Compound & Space group & Case & Functional & Remark & Result \\
\hline
monoclinic Pb2Ge2Se3Te3 & Cm, No. 8 & uniaxial strain ε = +4.5% along [010] & PET-OMat-S (machine-learned potential) & - & cell volume per atom 29.1 A^3/atom \\
LaScO3 & P3m1 & - & MACE-MPA-0+D3(BJ) (machine-learned potential) & - & C11 157.1 GPa; C12 149.6 GPa; C13 78.47 GPa; C33 146.2 GPa; C44 55.56 GPa \\
tetragonal Mg2Mn2N & P4/mmm, No. 123 & uniaxial strain ε = +1% along [100] & PBE & not the ground state & near-Fermi-level density of states (DOS, window half-width ≈ 0.2 eV) 0.609 states/eV per atom; near-EF spin polarization -20.96 %; highest spin moment of any atom 3.611 μ_B \\
trigonal SnHf2MoS8 & P3m1, No. 156 & under 8 GPa pressure & LDA & - & near-Fermi-level density of states (DOS, window half-width ≈ 0.4 eV) 0.217 states/eV per atom \\